{"formula": "B2 KCl", "sg": "Pm-3m", "case": "(110) surface, 13.6 Å film", "xc": "HSE06@PBE", "electron affinity (EA) [eV]": 1.10, "experiment": "KCl (Fm-3m): electron affinity = 0.4 eV"}